Calculated properties

Crystal; Symmetry; System; Functional; Result
AlMg2Pt3(010) surface; Cmmm; thickness t = 18.5 Å; r2SCAN meta-GGA; WF 4.54 eV
GaAl3Sb4; I-42m; Bi substituting for Sb, 1 in 20; CAM-B3LYP+SOC; "calculated maximum bandgap in the neighbourhood of the Fermi energy 3.610 eV; calculated gap between the highest occupied and lowest unoccupied levels 3.610 eV"